First-principles data

Task: estimate the HSE06 ΔSCF result for a Si atom (bonded to 3 O at 1.60 to 1.65 Å and 1 Si at 2.37 Å; bonded to the added O; 0.6 Å into the Si from the interface) at a regular Si-Si bond with added H and OH (charge 0; 0.6 Å into the Si from the interface) in a stack of SiO2 film on the Si(001) substrate in model 2 (remark: atoms' shifts narrowly missed their lab check; one small model of the interface; the frozen core made Si's shifts 12% too large in test molecules).
Answer: Si 2p chemical shift relative to the same atom in the absence of the defect 0.60 eV

Q: What does HSE06 ΔSCF give for a Si atom (bonded to 1 H at 1.47 Å, 2 Si at 2.33 Å and 1 Ge at 2.37 Å; 1.0 Å into the Si0.75Ge0.25 from the interface) in a stack of SiO2/Si0.75Ge0.25(001) strained to Si (remark: atoms' shifts narrowly missed their lab check; one small model of the interface; the alloy is an ordered stand-in; the frozen core made Si's shifts 12% too large in test molecules)?
A: The core-level shift (CLS) of Si 2p from its mean binding energy at interior sites of the Si0.75Ge0.25 is -0.04 eV.

Q: What does PBEsol ΔSCF on r²SCAN geometries give for substitutional bismuth in Si (charge +1, atom: Si with 3 Si at 2.34 Å and 1 Bi at 2.62 Å, 2.6 Å from the defect) (remark: such values missed their lab check; one k-point can split like atoms by about 0.3 eV; the frozen core may make Si's shifts 10 to 20% too large)?
A: The Si 2p core-level binding energy shift from the defect-free crystal is 0.47 eV.

Q: What does PBEsol ΔSCF on r²SCAN geometries give for a germanium atom occupying a silicon lattice site in 4H-SiC (4H polytype, charge 0, on the Si site with 4 C at 1.89 to 1.90 Å, atom: Si with 4 C at 1.87 to 1.90 Å, 3.1 Å from the defect) (remark: such values missed their lab check; the frozen core may make Si's shifts 10 to 20% too large)?
A: The Si 2p BE shift referenced to the same crystallographic site in the pristine host is -0.03 eV and the Si 2p XPS chemical shift vs. the mean of all silicon sites in the defect-free crystal is -0.01 eV.

Q: What does HSE06 ΔSCF give for a Si atom (bonded to 1 H at 1.53 Å, 1 O at 1.70 Å and 3 Si at 2.43 to 2.53 Å; bonded to the added H; 0.2 Å into the Si from the Si/SiO2 interface at the channel's upper face) at interstitial H (charge -1; 0.9 Å into the amorphous SiO2 from the Si/SiO2 interface at the channel's upper face) in a stack of HfO2/SiO2/Si(001) (remark: atoms' shifts narrowly missed their lab check; one small model of the interface; the frozen core made Si's shifts 12% too large in test molecules)?
A: The Si 2p binding energy minus its mean over interior atoms of the silicon without the defect is 0.38 eV.

Task: estimate the HSE06 ΔSCF result for a Si atom (bonded to 3 O at 1.58 to 1.79 Å and 1 C at 1.94 Å; bonded to the added C; 2.5 Å into the amorphous SiO2 from the interface at the C face (000-1) of 4H-SiC) at interstitial C (charge +2; 1.0 Å into the amorphous SiO2 from the interface at the C face (000-1) of 4H-SiC) in a stack of SiO2/4H-SiC (polar faces, model 3) (remark: atoms' shifts narrowly missed their lab check; one small model of the interface; atoms move off their sites; a lower structure may be missing; the frozen core made Si's shifts 12% too large in test molecules; includes this model's interface dipole).
Answer: Si 2p binding energy minus its average over interior sites of the 4H-SiC without the defect 4.10 eV

Q: What does HSE06 ΔSCF on r²SCAN geometries give for As on Si's site next to interstitial O in α-quartz SiO2 (space group P3221) (charge +1, atom: Si with 4 O at 1.60 to 1.69 Å, 3.1 Å from the defect) (remark: such values missed their lab check; the frozen core may make Si's shifts 10 to 20% too large)?
A: The Si 2p core-level binding energy shift from the defect-free crystal is 1.24 eV.

Task: estimate the PBEsol ΔSCF on HSE06 geometries result for a Si atom (bonded to 1 O at 1.70 Å and 1 N at 1.71 Å with an angle of 104°; 0.0 Å from the defect's centre; 0.2 Å into the amorphous Si3N4 from the interface) at a Si dangling bond (backed by two N and one O) (charge -1; 0.2 Å into the amorphous Si3N4 from the interface) in a stack of Si3N4 capped with SiO2 (remark: atoms' shifts narrowly missed their lab check; one small model of the interface; the frozen core made Si's shifts 12% too large in test molecules).
Answer: Si 2p chemical shift relative to the same atom in the absence of the defect -1.36 eV, Si 2p initial-state shift referenced to the same atom without the defect -1.30 eV and Si 2p chemical shift due to final-state effects, relative to the same atom in the defect-free system -0.06 eV

Q: What does PBEsol ΔSCF on r²SCAN geometries give for interstitial hydrogen in hafnon (HfSiO4) (charge +1, atom: Si with 4 O at 1.60 to 1.71 Å, 2.2 Å from the defect) (remark: such values missed their lab check; the frozen core may make Si's shifts 10 to 20% too large)?
A: The Si 2p core-level binding energy shift from the defect-free crystal is 0.85 eV.

Q: What does PBEsol ΔSCF on HSE06 geometries give for a Si atom (bonded to 4 N at 1.70 to 1.79 Å; 0.9 Å into the amorphous Si3N4 from the interface) in a stack of Si3N4 layer on the (1-100) surface of GaN (remark: atoms' shifts narrowly missed their lab check; one small model of the interface; the frozen core made Si's shifts 12% too large in test molecules)?
A: The Si 2p core-electron binding energy shift (ΔCEBE), with the a-Si3N4 interior average set to zero is -0.20 eV, the initial-state shift ΔE_B of the Si 2p level relative to its mean in the interior of the amorphous Si3N4 is -0.15 eV and the core-hole screening contribution to the Si 2p shift with respect to the average line in the interior of the amorphous Si3N4 is -0.05 eV.